LAK + Landauer transport predicts that the (40-43)[1-210] symmetric tilt GB in hcp Ru (remark: the same calculation in r2SCAN missed its lab check) has a resistance-area product of 0.682 fΩ m², an average electron reflection coefficient of 51.6 % and an area-normalized Landauer conductance of 0.7577 ×10¹⁵ S/m².

LAK + Landauer transport predicts that the interface of fcc Cu and C11b MoSi2 with Cu(111) ∥ MoSi2(110) (bottom → top, 3:1 surface cells, ε_max = 1.7%, close-packed rows ∥) (remark: the same calculation in r2SCAN missed its lab check on sharp joins of pure metals; an idealized interface; sensitive to the cell, as the crystal has few channels) has a resistance-area product of 16.3 fΩ m², a mean electron reflection probability for incidence from the lower Cu of 95.8 %, a R̄ for electrons incident from the upper MoSi2 of 55.6 % and an area-normalized Landauer conductance of 0.04641 ×10¹⁵ S/m².

r2SCAN + Landauer transport predicts that the hcp Ru(0001) / Pnma Rh2Si(010) junction (stacking from bottom to top, 12:2 coincidence cell, strain ≤ 2.4%, close-packed rows rotated by 3° from one crystal to the next) (remark: this method missed its lab check on sharp joins of pure metals; an idealized interface) has a resistance-area product of 2.00 fΩ m², a mean electron reflection probability for incidence from the lower Ru of 81.9 %, a R̄ for electrons incident from the upper Rh2Si of 38.1 % and an area-normalized Landauer conductance of 0.3001 ×10¹⁵ S/m².

LAK + Landauer transport gives the bcc Ta(110)/fcc Al(111) interface (stacking from bottom to top, 5:6 coincidence cell, strain ≤ 2.3%, close-packed rows rotated by 19° from one crystal to the next) (remark: the same calculation in r2SCAN missed its lab check; an idealized interface) a resistance-area product of 1.22 fΩ m², a mean electron reflection probability for incidence from the lower Ta of 66.9 %, a mean electron reflectance for downward incidence from the upper Al of 62.3 % and an area-normalized Landauer conductance of 0.5314 ×10¹⁵ S/m².

LAK + Landauer transport gives the asymmetric 33.6° grain boundary (-2 -13 5)/(-3 -3 2) (Σ33) in fcc Ir (remark: the same calculation in r2SCAN missed its lab check) a resistance-area product of 0.729 fΩ m², an average reflection probability R for electrons incident from the (-2 -13 5) grain of 60.0 %, an average reflection probability R for electrons incident from the (-3 -3 2) grain of 57.5 % and an area-normalized Landauer conductance of 0.8061 ×10¹⁵ S/m².

LAK + Landauer transport predicts that the bcc Mo(001) / Al-terminated CsCl-type RuAl(001) junction (stacking listed from the bottom, up to 2.8% strain, close-packed rows aligned) (remark: the same calculation in r2SCAN missed its lab check on sharp joins of pure metals; an idealized interface) has a resistance-area product of 3.57 fΩ m², a mean electron reflection probability for incidence from the lower Mo of 81.8 %, a R̄ for electrons incident from the upper RuAl of 82.7 % and an area-normalized Landauer conductance of 0.2302 ×10¹⁵ S/m².

PBEsol + spin-orbit coupling + Landauer transport predicts that the Σ25 (430)[001] symmetric tilt grain boundary in CsCl-type IrAl (remark: the same calculation in r2SCAN missed its lab check on pure metals' clean boundaries; a lower structure may exist; may not be converged) has a resistance-area product of 5.10 fΩ m², an average electron reflection coefficient of 61.0 % and an area-normalized Landauer conductance of 0.1197 ×10¹⁵ S/m².

r2SCAN + Landauer transport gives the bcc V(110)/fcc Cu(111) interface (stacking from bottom to top, 5:6 coincidence cell, strain ≤ 1.9%, close-packed rows rotated by 19° from one crystal to the next) (remark: this method missed its lab check; an idealized interface; may not be converged; its magnetic state is unsure) a resistance-area product of 1.07 fΩ m², a mean electron reflection probability for incidence from the lower V of 66.8 %, a mean electron reflectance for downward incidence from the upper Cu of 50.8 % and an area-normalized Landauer conductance of 0.5486 ×10¹⁵ S/m².

LAK + Landauer transport gives the Σ11 (554)/(-1-18)[1-10] asymmetric tilt grain boundary in fcc Cu (remark: the same calculation in r2SCAN missed its lab check; may depend on the cell's size; the boundary changed form in its last relaxation) a resistance-area product of 0.158 fΩ m², an average reflection probability R for electrons incident from the (554) grain of 14.8 %, an average reflection probability R for electrons incident from the (-1-18) grain of 15.1 % and an area-normalized Landauer conductance of 0.9497 ×10¹⁵ S/m².

r2SCAN + Landauer transport predicts that the hcp Ru(0001) / 4 atomic planes of fcc Ir(111) / hcp Ru(0001) junction (stacking listed from the bottom, up to 0.4% strain, close-packed rows aligned) (remark: this method missed its lab check on sharp joins of pure metals; an idealized interface) has a resistance-area product of 0.293 fΩ m², an average electron reflection coefficient of 32.6 % and an area-normalized Landauer conductance of 1.116 ×10¹⁵ S/m².

PBEsol + Landauer transport predicts that the asymmetric 88° (9 2 -1)/(-4 3 -19) interface in a bicrystal of C11b MoSi2 (remark: the same calculation in r2SCAN missed its lab check on pure metals' clean boundaries; a form of nearly equal energy has another resistance; sensitive to the cell, as the crystal has few channels) has a resistance-area product of 19.7 fΩ m², an average reflection probability R for electrons incident from the (9 2 -1) grain of 69.3 %, an average reflection probability R for electrons incident from the (-4 3 -19) grain of 76.2 % and an area-normalized Landauer conductance of 0.03685 ×10¹⁵ S/m².

PBEsol + spin-orbit coupling + Landauer transport predicts that the contact between hcp Re(0001) (bottom) and fcc Rh(111) (top) (stacking listed from the bottom, up to 1.3% strain, close-packed rows aligned) (remark: the same calculation in r2SCAN missed its lab check; an idealized interface) has a resistance-area product of 1.68 fΩ m², a mean electron reflection probability for incidence from the lower Re of 62.8 %, a mean electron reflectance for downward incidence from the upper Rh of 79.9 % and an area-normalized Landauer conductance of 0.4260 ×10¹⁵ S/m².

PBEsol + Landauer transport predicts that the C11b WSi2 (213) twin boundary (remark: the same calculation in r2SCAN missed its lab check on pure metals' clean boundaries; sensitive to the cell, as the crystal has few channels) has a resistance-area product of 15.8 fΩ m², an average electron reflection coefficient of 71.6 % and an area-normalized Landauer conductance of 0.04534 ×10¹⁵ S/m².

LAK + Landauer transport predicts that the Σ7 (111) twist grain boundary in fluorite CoSi2 (remark: the same calculation in r2SCAN missed its lab check on pure metals' clean boundaries) has a resistance-area product of 2.10 fΩ m², an average electron reflection coefficient of 63.2 % and an area-normalized Landauer conductance of 0.3010 ×10¹⁵ S/m².

r2SCAN + Landauer transport predicts that the Σ51 (551)[1-10] symmetric tilt grain boundary in fcc Au (remark: this method missed its lab check; a lower structure may exist) has a resistance-area product of 0.153 fΩ m², an average electron reflection coefficient of 12.1 % and an area-normalized Landauer conductance of 0.7895 ×10¹⁵ S/m².

PBEsol + Landauer transport predicts that the B20 CoSi(001) / 4 atomic planes of hcp Ru(0001) / B20 CoSi(001) junction (written from the bottom layer up, lattice-matched with 5:15:5 surface cells, strains up to 1.7%, close-packed rows misoriented by 3° at the lower interface and 3° at the upper) (remark: the same calculation in r2SCAN missed its lab check on sharp joins of pure metals; an idealized interface; sensitive to the cell, as the crystal has few channels; its magnetic state is unsure) has a resistance-area product of 32.3 fΩ m², an average electron reflection coefficient of 70.6 % and an area-normalized Landauer conductance of 0.02186 ×10¹⁵ S/m².

LAK + Landauer transport predicts that the metal-to-metal interface of bcc Mo(110) with an interfacial C dose of 3.6 × 10¹⁴ at/cm² (bottom layer named first, in-plane close-packed directions parallel) (remark: the same calculation in r2SCAN missed its lab check on sharp joins of pure metals; an idealized interface) has a resistance-area product of 0.434 fΩ m², an average electron reflection coefficient of 32.6 % and an area-normalized Landauer conductance of 0.7520 ×10¹⁵ S/m².

PBEsol + spin-orbit coupling + Landauer transport gives the Σ27 (552)[1-10] symmetric tilt grain boundary in bcc W (remark: the same calculation in r2SCAN missed its lab check) a resistance-area product of 1.79 fΩ m², an average electron reflection coefficient of 58.1 % and an area-normalized Landauer conductance of 0.3242 ×10¹⁵ S/m².

LAK + Landauer transport predicts that the Σ13 (320)[001] symmetric tilt grain boundary in fcc Rh (remark: the same calculation in r2SCAN missed its lab check) has a resistance-area product of 0.231 fΩ m², an average electron reflection coefficient of 35.3 % and an area-normalized Landauer conductance of 1.527 ×10¹⁵ S/m².

r2SCAN + Landauer transport gives the (11-21)[1-100] symmetric tilt grain boundary in hcp Ti (remark: this method missed its lab check; a lower structure may exist) a resistance-area product of 2.25 fΩ m², an average electron reflection coefficient of 57.9 % and an area-normalized Landauer conductance of 0.2572 ×10¹⁵ S/m².

LAK + Landauer transport predicts that Al substituting for Cu at the asymmetric 37° grain boundary (-4 -3 5)/(-1 0 1) in θ-CuAl2 (most stable configuration found, antisite areal density 6.94 nm⁻²) (remark: the same calculation in r2SCAN missed its lab check on pure metals' clean boundaries; a lower structure may exist) has a resistance-area product of 0.666 fΩ m², an average reflection probability R for electrons incident from the (-4 -3 5) grain of 38.8 %, an average reflection probability R for electrons incident from the (-1 0 1) grain of 39.2 % and an area-normalized Landauer conductance of 0.5860 ×10¹⁵ S/m².

r2SCAN + Landauer transport predicts that the Σ99 (771)[1-10] symmetric tilt grain boundary in rock-salt TiN (remark: this method missed its lab check on pure metals' clean boundaries; a lower structure may exist; may not be converged) has a resistance-area product of 0.496 fΩ m², an average electron reflection coefficient of 38.6 % and an area-normalized Landauer conductance of 0.7769 ×10¹⁵ S/m².

LAK + Landauer transport gives the Σ5 (110)/(7-10)[001] asymmetric tilt grain boundary in fcc Al (remark: the same calculation in r2SCAN missed its lab check) a resistance-area product of 0.459 fΩ m², an average reflection probability R for electrons incident from the (110) grain of 36.7 %, an average reflection probability R for electrons incident from the (7-10) grain of 41.0 % and an area-normalized Landauer conductance of 0.8465 ×10¹⁵ S/m².

LAK + Landauer transport gives the antiphase boundary on (1 1 1) with displacement vector 1/2[1 -1 0] in L12 Al3Sc (remark: the same calculation in r2SCAN missed its lab check on pure metals' clean boundaries) a resistance-area product of 1.15 fΩ m², an average electron reflection coefficient of 38.5 % and an area-normalized Landauer conductance of 0.3351 ×10¹⁵ S/m².